{"formula": "orthorhombic Au2InGaO4", "sg": "Pmma, No. 51", "xc": "PET-OMat-S (machine-learned potential)", "average volume per atom [Å³ per atom]": 13.9}
{"formula": "trigonal AlAu2Cu9", "sg": "P-3m1, No. 164", "xc": "r2SCAN+D4", "average volume per atom [Å³ per atom]": 12.6}
{"formula": "CsZnTlF4", "sg": "I4mm", "xc": "SevenNet-0 (machine-learned potential)", "average volume per atom [Å³ per atom]": 19.4}
{"formula": "hexagonal Ti3Cu3SiGe2", "sg": "P-62m, No. 189", "xc": "r2SCAN", "average volume per atom [Å³ per atom]": 14.1}